Calculations on aqueous-phase rupture of the Si-O bond at the Si(OH)-O corner of the SiO2 model cage Si4O6, whose other corners are capped with H, by H3PO4 (with 3 extra explicit water molecules and 1 M etchant, via an associative route) with ωB97M-V/SMD//B3LYP-D4 (remark: this method missed its lab check) yield a Gibbs energy of the reactant complex relative to the separated reactants (25 °C) of 17.0 kJ/mol, a Gibbs energy of the first transition state relative to the separated reactants (Si-O forms, 25 °C) of 36.3 kJ/mol, a Gibbs energy of the intermediate relative to the separated reactants (adduct, 25 °C) of 29.7 kJ/mol, a Gibbs energy of the second transition state relative to the separated reactants (Si-O breaks and H transfer, 25 °C) of 58.3 kJ/mol and a Gibbs energy of the product complex relative to the separated reactants (25 °C) of -45.8 kJ/mol.
Calculations on the aqueous cleavage of the Si-O bond of Si(C(CH3)3)(OH)2-OSiH3 (a cluster model of a low-k film or a silane's monolayer) by water (model with 3 extra explicit waters, reacting associatively in pure water) with r2SCAN-D4/SMD//B3LYP-D4 (remark: this method missed its lab check) yield a Gibbs energy of the reactant complex relative to the separated reactants (25 °C) of 4.9 kJ/mol, a Gibbs energy of the intermediate relative to the separated reactants (adduct, 25 °C) of 105.1 kJ/mol and a Gibbs energy of the product complex relative to the separated reactants (25 °C) of 20.2 kJ/mol.
Calculations on the aqueous cleavage of the Ge-H bond of GeH2(GeH3)-H (a cluster model of germanium) by water (helped by NH3) (3 further explicit waters, etchant at 1 mol/L, direct path with no adduct) with r2SCAN-D4/SMD//B3LYP-D4 (remark: this method missed its lab check) yield a Gibbs energy of the reactant complex relative to the separated reactants (25 °C) of 28.7 kJ/mol, a Gibbs energy of the transition state relative to the separated reactants (Ge-O forms, Ge-H breaks and H transfer, 25 °C) of 131.1 kJ/mol and a Gibbs energy of the product complex relative to the separated reactants (25 °C) of 26.7 kJ/mol.
With ωB97M-V/SMD//B3LYP-D4, we obtain for cleavage of the GeH-Ge back bond (the Ge-Ge bond) by aqueous HF2⁻ at a corner of a ten-atom Ge cluster capped with H, representing a Ge(111) face (with 3 extra water molecules treated explicitly, 1 mol L⁻¹ etchant, direct pathway involving no adduct) (remark: this method missed its lab check) a Gibbs energy of the reactant complex relative to the separated reactants (25 °C) of 23.6 kJ/mol, a Gibbs energy of the intermediate relative to the separated reactants (with the bond broken and a new group on the center, 25 °C) of 140.9 kJ/mol, a Gibbs energy of the second transition state relative to the separated reactants (H transfer, 25 °C) of 142.8 kJ/mol and a Gibbs energy of the product complex relative to the separated reactants (25 °C) of 50.7 kJ/mol.
With PBE0-D3(BJ)/SMD//B3LYP-D4, we obtain for hydrolytic scission of the Si–C bond of Si(OH)2F–CH3, a molecular model of low-k organosilicate glass, promoted by ethylenediamine (EDA) in water (with 3 extra explicit water molecules and 1 M etchant, via an associative route) (remark: this method missed its lab check) a Gibbs energy of the reactant complex relative to the separated reactants (25 °C) of -6.5 kJ/mol, a Gibbs energy of the first transition state relative to the separated reactants (Si-O forms and 2 H transfers, 25 °C) of 48.1 kJ/mol, a Gibbs energy of the intermediate relative to the separated reactants (adduct, 25 °C) of 28.2 kJ/mol, a Gibbs energy of the second transition state relative to the separated reactants (Si-C breaks and 2 H transfers, 25 °C) of 127.8 kJ/mol and a Gibbs energy of the product complex relative to the separated reactants (25 °C) of -90.7 kJ/mol.
With ωB97M-V/SMD//B3LYP-D4, we obtain for the aqueous etch step in which HF plus H3O⁺ breaks the Ge-O bond of Ge(OH)3-OH (associative reaction path, 1 M etchant as a preformed complex, 3 added explicit waters) (remark: this method missed its lab check) a Gibbs energy of the reactant complex relative to the separated reactants (25 °C) of 22.7 kJ/mol, a Gibbs energy of the first transition state relative to the separated reactants (Ge-F forms and 2 H transfers, 25 °C) of 33.6 kJ/mol, a Gibbs energy of the intermediate relative to the separated reactants (adduct, 25 °C) of -2.8 kJ/mol, a Gibbs energy of the second transition state relative to the separated reactants (Ge-O breaks, 25 °C) of 15.6 kJ/mol and a Gibbs energy of the product complex relative to the separated reactants (25 °C) of 6.0 kJ/mol.
Calculations on the aqueous cleavage of the Si-H bond of Si-H at a corner of a ten-atom cage cut from silicon and capped with H, as on a (111) face (a cluster model of silicon) by F⁻ with NH4⁺ (associative reaction path, 1 M etchant as a preformed complex, 3 added explicit waters) with PBE0-D3(BJ)/SMD//B3LYP-D4 (remark: this method missed its lab check) yield a Gibbs energy of the reactant complex relative to the separated reactants (25 °C) of 26.6 kJ/mol, a Gibbs energy of the intermediate relative to the separated reactants (adduct, 25 °C) of 62.2 kJ/mol, a Gibbs energy of the second transition state relative to the separated reactants (Si-H breaks and H transfer, 25 °C) of 125.7 kJ/mol and a Gibbs energy of the product complex relative to the separated reactants (25 °C) of 9.5 kJ/mol.
With ωB97M-V/C-PCM//B3LYP-D4, we obtain for HF2⁻-induced Si–Si cleavage of Si(SiH3)(OH)2-SiH3 in water (cluster model for Si) (1 explicit waters beyond the reactants, c(etchant) = 1 mol/L, associative) (remark: this method missed its lab check; with so few waters the separated reactants lie too high, so the etchant seems too reactive) a Gibbs energy of the reactant complex relative to the separated reactants (25 °C) of 5.1 kJ/mol, a Gibbs energy of the first intermediate relative to the separated reactants (adduct, 25 °C) of 22.4 kJ/mol, a Gibbs energy of the second transition state relative to the separated reactants (Si-Si breaks, 25 °C) of 47.8 kJ/mol, a Gibbs energy of the second intermediate relative to the separated reactants (with the bond broken and a new group on the center, 25 °C) of 29.5 kJ/mol, a Gibbs energy of the third transition state relative to the separated reactants (2 H transfers, 25 °C) of 29.2 kJ/mol and a Gibbs energy of the product complex relative to the separated reactants (25 °C) of -108.1 kJ/mol.
Calculations on the aqueous cleavage of the Ge-F bond of Ge(OH)3-F by HF with H3O⁺ (associative reaction path, 1 M etchant as a preformed complex, 3 added explicit waters) with ωB97M-V/SMD//B3LYP-D4 (remark: this method missed its lab check) yield a Gibbs energy of the reactant complex relative to the separated reactants (25 °C) of 24.4 kJ/mol, a Gibbs energy of the first transition state relative to the separated reactants (Ge-F forms and H transfer, 25 °C) of 33.0 kJ/mol, a Gibbs energy of the intermediate relative to the separated reactants (adduct, 25 °C) of 7.8 kJ/mol, a Gibbs energy of the second transition state relative to the separated reactants (Ge-F breaks and H transfer, 25 °C) of 30.0 kJ/mol and a Gibbs energy of the product complex relative to the separated reactants (25 °C) of 25.8 kJ/mol.
With ωB97M-V/C-PCM//B3LYP-D4, we obtain for the etch reaction in which H3PO4 in water breaks the Zn-O bond of Zn(OH)(H2O)2-OGa(OH)2(H2O) (a cluster mimicking IGZO, ITO or another oxide of In, Ga, Zn or Sn) (3 extra explicit H2O, [etchant] = 1 M, incoming ligand coordinates to the metal first) (remark: this method missed its lab check; includes the metal's uptake of water; the metal may hold too few waters; forms with a further bridge, which can be much lower, were left out) a Gibbs energy of the reactant complex relative to the separated reactants (25 °C) of -61.8 kJ/mol, a Gibbs energy of the first transition state relative to the separated reactants (Zn-O forms, 25 °C) of -53.5 kJ/mol, a Gibbs energy of the intermediate relative to the separated reactants (with the bond whole and a new group other than water on the metal, 25 °C) of -87.1 kJ/mol and a Gibbs energy of the product complex relative to the separated reactants (25 °C) of -76.9 kJ/mol.
With ωB97M-V/C-PCM//B3LYP-D4, we obtain for aqueous NH3-assisted H2O2 oxidation of the Ge-H bond of Ge(SiH3)3-H, a cluster model for SiGe (3 extra explicit H2O, preassociated etchant at 1 mol/L, concerted oxidation) (remark: this method missed its lab check) a Gibbs energy of the reactant complex relative to the separated reactants (25 °C) of 37.0 kJ/mol and a Gibbs energy of the product complex relative to the separated reactants (25 °C) of -313.3 kJ/mol.
With r2SCAN-D4/SMD//B3LYP-D4, we obtain for the breaking of the silicon–silicon bond in Si(OH)3-Si(OH)3 (a molecular model of silicon) by the OH⁻ ion in water (with 3 extra explicit water molecules and 1 M etchant, via an associative route) (remark: this method missed its lab check) a Gibbs energy of the reactant complex relative to the separated reactants (25 °C) of -27.4 kJ/mol, a Gibbs energy of the first transition state relative to the separated reactants (Si-O forms, 25 °C) of 8.9 kJ/mol, a Gibbs energy of the first intermediate relative to the separated reactants (adduct, 25 °C) of -1.7 kJ/mol, a Gibbs energy of the second transition state relative to the separated reactants (Si-Si breaks, 25 °C) of 37.2 kJ/mol, a Gibbs energy of the second intermediate relative to the separated reactants (with the bond broken and a new group on the center, 25 °C) of -3.8 kJ/mol and a Gibbs energy of the third transition state relative to the separated reactants (2 H transfers, 25 °C) of -10.7 kJ/mol.
With ωB97M-V/C-PCM//B3LYP-D4, we obtain for aqueous-phase rupture of the Ta–N linkage in TaO(OH)2-NHTaO(OH)2, a molecular model of surface-oxidised tantalum nitride, by H2O2 whose O–O bond stays unbroken (3 extra explicit H2O, [etchant] = 1 M, incoming ligand coordinates to the metal first) (remark: this method missed its lab check; includes the metal's uptake of water; the metal may hold too few waters; forms with a further bridge, which can be much lower, were left out) a Gibbs energy of the reactant complex relative to the separated reactants (25 °C) of -124.6 kJ/mol, a Gibbs energy of the first transition state relative to the separated reactants (Ta-O forms, 25 °C) of -123.1 kJ/mol, a Gibbs energy of the first intermediate relative to the separated reactants (with the bond whole and a new group other than water on the metal, 25 °C) of -151.6 kJ/mol, a Gibbs energy of the second intermediate relative to the separated reactants (with the bond whole and a new group other than water on the metal, 25 °C) of -147.0 kJ/mol and a Gibbs energy of the third transition state relative to the separated reactants (Ta-N breaks, 25 °C) of -108.9 kJ/mol.
Calculations on bond-breaking attack by aqueous F⁻ on the Si–O bond of the Ga-silicate model cluster SiF3–OGa(OH)2(H2O) (with 3 extra explicit water molecules and 1 M etchant, via an associative route) with LC-ωPBE-D3(BJ)/SMD//B3LYP-D4 (remark: this method missed its lab check; includes the metal's uptake of water; the metal may hold too few waters; forms with a further bridge, which can be much lower, were left out) yield a Gibbs energy of the reactant complex relative to the separated reactants (25 °C) of -6.7 kJ/mol, a Gibbs energy of the first transition state relative to the separated reactants (Si-F forms, 25 °C) of 11.3 kJ/mol, a Gibbs energy of the first intermediate relative to the separated reactants (adduct, 25 °C) of -28.4 kJ/mol, a Gibbs energy of the second transition state relative to the separated reactants (H transfer, 25 °C) of -16.4 kJ/mol, a Gibbs energy of the second intermediate relative to the separated reactants (adduct, 25 °C) of -22.2 kJ/mol and a Gibbs energy of the third transition state relative to the separated reactants (Si-O forms, 25 °C) of -1.0 kJ/mol.
Calculations on the aqueous cleavage of the Si-O bond of Si(OH)3-OH by OH⁻ with N(CH3)4⁺ (associative reaction path, 1 M etchant as a preformed complex, 3 added explicit waters) with PBE0-D3(BJ)/SMD//B3LYP-D4 (remark: this method missed its lab check) yield a Gibbs energy of the reactant complex relative to the separated reactants (25 °C) of -19.1 kJ/mol, a Gibbs energy of the first transition state relative to the separated reactants (Si-O forms, 25 °C) of 34.8 kJ/mol, a Gibbs energy of the intermediate relative to the separated reactants (adduct, 25 °C) of 12.2 kJ/mol, a Gibbs energy of the second transition state relative to the separated reactants (Si-O breaks, 25 °C) of 36.6 kJ/mol and a Gibbs energy of the product complex relative to the separated reactants (25 °C) of -21.6 kJ/mol.
Calculations on the aqueous cleavage of the Si-O bond of the silicon oxynitride cluster model Si(NH2)3-OSiH3 by two HF (associative reaction path, 1 M etchant as a preformed complex, 3 added explicit waters) with PBE0-D3(BJ)/SMD//B3LYP-D4 (remark: this method missed its lab check) yield a Gibbs energy of the reactant complex relative to the separated reactants (25 °C) of -14.4 kJ/mol, a Gibbs energy of the first transition state relative to the separated reactants (Si-F forms and H transfer, 25 °C) of 4.0 kJ/mol, a Gibbs energy of the first intermediate relative to the separated reactants (adduct, 25 °C) of -50.4 kJ/mol, a Gibbs energy of the second transition state relative to the separated reactants (H transfer, 25 °C) of -44.4 kJ/mol, a Gibbs energy of the second intermediate relative to the separated reactants (adduct, 25 °C) of -68.5 kJ/mol and a Gibbs energy of the third transition state relative to the separated reactants (Si-F forms, 25 °C) of -41.5 kJ/mol.